Calculated properties

Formula, Symmetry, System, Method, Remark, Result
Ti7Bi, I4/mmm, -1.5% biaxial strain in the (110) plane, MACE-MPA-0 (machine-learned potential), -, "energy relative to the unstrained cell 5.893 meV/atom; mean in-plane stress, positive in tension -3.552 GPa"
LuCu2O4, I41/a, +2% uniaxial strain along [001], SevenNet-l3i5 (machine-learned potential), -, "energy relative to the unstrained cell 3.719 meV/atom; uniaxial stress, positive in tension 5.540 GPa"
monoclinic purple tungsten oxide, -, -0.75% biaxial strain in the (001) plane, DFT-r2SCAN, doubtful, energy relative to the unstrained cell 2.392 meV/atom
FeCo₂Ga₃, P4/mmm, +2% biaxial strain in the (001) plane, DFT-PBEsol, doubtful, energy relative to the unstrained cell 7.961 meV/atom
TiSn₃S₆Se₂, C2, "+1.6% biaxial strain in the (100) plane, other dimensions held", DFT-r2SCAN, -, "energy relative to the unstrained cell 3.139 meV/atom; mean in-plane stress, positive in tension 1.414 GPa"
MgCu2O3, Pmmn, +1% uniaxial strain along [100], PET-OMAD-S (machine-learned potential), -, "energy relative to the unstrained cell 0.725 meV/atom; uniaxial stress, positive in tension 2.349 GPa"
Sr2LuBiO6, C2/m, -1.6% biaxial strain in the (010) plane, DFT-r2SCAN, -, "energy relative to the unstrained cell 7.391 meV/atom; mean in-plane stress, positive in tension -4.809 GPa"
Ti₃Co₃NiPtAl₂, Cm, -3.6% uniaxial strain along [010], MACE-MPA-0 (machine-learned potential), -, "energy relative to the unstrained cell 5.073 meV/atom; uniaxial stress, positive in tension -2.796 GPa"
lithium thioantimonate(III), R3̄, +1% biaxial strain in the (0001) plane, MACE-MPA-0 (machine-learned potential), -, "energy relative to the unstrained cell 0.724 meV/atom; mean in-plane stress, positive in tension 0.544 GPa"
ordered In₀.₅Ga₂.₅BP₄, R3m, +1.6% uniaxial strain along [0001], PET-OMAD-S (machine-learned potential), -, "energy relative to the unstrained cell 2.633 meV/atom; uniaxial stress, positive in tension 2.815 GPa"
NiAg₂CuIn₂, P3m1, -1.5% biaxial strain in the (0001) plane, MACE-MPA-0 (machine-learned potential), -, "energy relative to the unstrained cell 4.106 meV/atom; mean in-plane stress, positive in tension -2.596 GPa"
In4Al2P3Sb2As, R3, -1.5% biaxial strain in the (10-10) plane, DFT-r2SCAN, -, "energy relative to the unstrained cell 4.680 meV/atom; mean in-plane stress, positive in tension -1.837 GPa"